Calculated properties

| Formula | Symmetry | System | Method | Calculated max. energy gap near E_F [eV] | Total magnetization of the cell [Bohr magnetons] | Maximum spin magnetic moment on a single atom [Bohr magnetons] |
|---|---|---|---|---|---|---|
| BaHf2O6Pb | Imm2, No. 44 | nitrogen incorporated on the oxygen sublattice (N_O) (site 1 of 3), 1 out of 18 | HSE | 2.252 | 1 | 0.537 |